Computed values

At the LDA (VWN) level, BaFe$_2$C$_2$ (space group I4/mmm) (+3% biaxial strain parallel to (001), zero out-of-plane strain) shows a D(E) averaged from about 0.2 eV below to about 0.2 eV above E$_F$ of 0.540 states/eV per atom.

According to AM05, Ru$_3$Al$_5$ (space group Amm2) (lattice fixed to that of Ag$_3$Al$_5$) has a D(E) averaged from about 0.2 eV below to about 0.2 eV above E$_F$ of 0.767 states/eV per atom.

According to GGA-PBEsol, ScNb$_2$Ru$_3$ (space group P4/mmm) (lattice fixed to that of YNb$_2$Ru$_3$) has a D(E) averaged from about 0.2 eV below to about 0.2 eV above E$_F$ of 0.840 states/eV per atom, a Drude plasma energy ħω_p averaged over directions of 4.196 eV, an intraband plasma frequency ω$_p$ (E ∥ ab) of 4.160 eV, an intraband plasma energy for polarisation parallel to the c axis of 4.267 eV, a direction-averaged resistivity scaling figure of merit (ρ$_{0λ}$) of 10.97 10⁻¹⁶ Ω m² and an in-plane ρλ product of 12.00 10⁻¹⁶ Ω m².

According to r²SCAN, Co$_2$SnSi$_2$ (space group P-3m1) (lattice fixed to that of Co$_2$AlSi$_2$) has a D(E) averaged from about 0.2 eV below to about 0.2 eV above E$_F$ of 0.328 states/eV per atom.